DFT results

Q: What does r²SCAN give for Y4C5 (Pbam)?
A: The net magnetization is 0.0 μB/atom.

Q: What does r²SCAN give for Sr2Pb (P63/mmc)?
A: The net magnetization is 0.0 μB/atom.